compound & symmetry & functional & remark & mixing energy relative to Sc4InBiN2 and Sc4AlBiN2 in the P-6m2 structure [meV atom⁻¹] \\
\hline
Sc8AlInBi2N4 & Imm2 & BEEF-vdW & doubtful: it includes the strain energy of another functional's geometry & 1.921 \\